Simulation summary

| crystal | space group | method | result |
|---|---|---|---|
| SrCaNi$_{4}$F$_{12}$ | C2/m, no. 12 | r2SCAN | average distance d$_{avg}$ from Sr to the 6 nearest atoms 2.398 Å; average distance d$_{avg}$ from Ca to the 6 nearest atoms 2.319 Å |
| BaSrRu$_{2}$Te$_{2}$O$_{12}$ | C2, no. 5 | HSE06 | average distance d$_{avg}$ from Sr to the 6 nearest atoms 2.616 Å; average distance d$_{avg}$ from Ba to the 6 nearest atoms 2.655 Å |